Computed values

Formula & Symmetry & System & Theory & Remark & Result \\
\hline
As2 Ca1 Ga2 O7 & R32, no. 155 & - & PBEsol & - & harmonic average of the effective mass of holes over crystal directions 2.871 mₑ \\
Pb3 Se2 Sn2 Te3 & C2/m, no. 12 & - & MVS & - & harmonic average of the effective mass of holes over crystal directions 0.093 mₑ \\
Mg4 S1 Se2 Te2 Zn1 & P1, no. 1 & - & PBEsol & - & harmonic average of the effective mass of holes over crystal directions 0.518 mₑ; median of the energy distribution of optical transitions 5.289 eV; ΔE$_{mix}$ vs. P1 Mg$_{4}$ZnSSe$_{4}$ and P1 Mg$_{4}$ZnSTe$_{4}$ 12.66 meV/atom \\
Al1 Cl3 & R$\bar{3}$, no. 148 & 2D sheet, 1-layer-thick film & rVV10 & doubtful & harmonic average of the effective mass of holes over crystal directions 1.987 mₑ \\